Calculations on P2 Pb1 Si1 (P3m1, #156) (-3% biaxial strain parallel to (0001)) with rev-vdW-DF2 yield an ε⊥ (normal to the (0001) plane) of 0.744 %.